Computed values

With rVV10, we obtain for trigonal Pt2ZnAl2 (P-3m1) (8 GPa) an average DOS within approximately ±0.2 eV of the Fermi level of 0.314 states/eV per atom.